NiIrPt (space group P3m1, No. 156) | SevenNet-0 (machine-learned potential) (remark: without LO-TO splitting) | ω_max(Γ) 247 cm^-1
SrTiO3 (space group R-3c) | LAK | enthalpy of formation -3.51 eV/atom; vs expt.: SrTiO3 (Pm-3m): formation enthalpy -1680.7 kJ/mol, or -3.4839 eV/atom (298 K)
VW₂ZrC₄ (space group C2/m, No. 12) | DFT-r2SCAN | DOS near EF (about ±0.2 eV) 0.375 states/eV per atom
IrRuO₄ (space group Pmn2₁, No. 31) | SevenNet-0 (machine-learned potential) | GH 60.14 GPa | Young's modulus (Voigt–Reuss–Hill average) 166.7 GPa | Poisson's ratio (Voigt–Reuss–Hill average) 0.386 | longitudinal wave velocity of the polycrystalline aggregate 5.973 km s⁻¹ | transverse elastic wave velocity in the polycrystal 2.576 km s⁻¹ | elastic Debye temperature θD 390.7 K
PdAg₂Sr (space group Cmcm, No. 63) | DFT-HSE06 | theoretical E_gap 0.00 eV
Hf₃Sr₄O₁₀ (space group I4/mmm, No. 139) | mBJ | mh* (harmonic average over directions) 1.637 m_e
Hf4Pd4BiSb3 (space group Fmm2) | r2SCAN+rVV10 | theoretical E_gap 0.00 eV
TiP₄ (space group Cmmm, No. 65) | r2SCAN+D3(BJ) | volume 15.9 Å^3/atom
AlMo₇ (space group Fm3̄m, No. 225) | EAM (force field) (remark: without LO-TO splitting) | ω_max(Γ) 242 cm^-1
murdochite-type MnMg₆O₈, [001] axis strained uniaxially by -1% | PBE0-1/3 | largest atomic spin magnetic moment 3.039 Bohr magnetons
AgNi₃Fe (space group Cmcm, No. 63) | HISS | magnetic moment 1.11 μB per atom
ordered Hg₀.₄Mg₀.₆S₀.₈Se₀.₂ (space group R3m, No. 160), same cell size and shape as Pb₂Mg₃S₄Se | EV93 | effective mass of electrons 0.20 m_e